Computed values

We ran PET-OMAD-S (machine-learned potential) on Y3InCu4O8 (R-3m) and found that its VRH shear modulus G is 40.15 GPa, its aggregate Young's modulus Y (VRH) is 108.7 GPa, its single-crystal elastic constant C11 is 177.9 GPa, its single-crystal elastic constant C12 is 67.63 GPa, its single-crystal elastic constant C13 is 95.39 GPa and its single-crystal elastic constant C33 is 286.4 GPa. We ran PET-MAD-S 1.6 (machine-learned potential) on MgTiAuPd (F-43m, No. 216) and found that its VRH shear modulus G is 33.76 GPa, its aggregate Young's modulus Y (VRH) is 91.32 GPa, its single-crystal elastic constant C11 is 122.8 GPa, its single-crystal elastic constant C12 is 93.50 GPa, its single-crystal elastic constant C44 is 58.34 GPa and its VRH Poisson's ratio is 0.353.